DFT results

polar orthorhombic (Pca21) ZrO2 with Ge on 6.25% of the cation sites and Sn on 6.25% of the cation sites, stress-free, one quasi-random Zr28Ge2Sn2O64 cell, single domain, axis 1 the long one and 3 along the polarization as counted from fluorite
functional: DFT-r2SCAN
remark: not checked against measurements; the polar phase is strongly distorted
elastic constant C44: 74 GPa
elastic constant C55: 23 GPa
elastic constant C66: 83 GPa

Pca2_1 HfO2:Sr with 3.12% Sr on the cation sublattice and 1.56% compensating plus 3.12% uncompensated V_O on the O sublattice, zero external stress, one Hf31SrO61 SQS supercell, one domain, index 1 for the long axis and 3 for the polar axis, pointing along P relative to fluorite
functional: DFT (LDA)
remark: not checked against measurements
elastic constant C44: 89 GPa
elastic constant C55: 89 GPa
elastic constant C66: 125 GPa

polar orthorhombic (Pca21) ZrO2 with Sr on 3.12% of the cation sites, compensating vacancies on 1.56% of the O sites and uncompensated vacancies on 3.12% of the O sites, stress-free, one quasi-random Zr31SrO61 cell, single domain, axis 1 the long one and 3 along the polarization as counted from fluorite
functional: r2SCAN+rVV10
remark: not checked against measurements
elastic constant C44: 80 GPa
elastic constant C55: 78 GPa
elastic constant C66: 107 GPa

ZrO2:(La,V) in the polar Pca2₁ phase, on 9.38% and 9.38% of cation sites respectively, zero external stress, one Zr26La3V3O64 SQS supercell, one domain, index 1 for the long axis and 3 for the polar axis, pointing along P relative to fluorite
functional: DFT (LDA)
remark: not checked against measurements
elastic constant C44: 65 GPa
elastic constant C55: 47 GPa
elastic constant C66: 83 GPa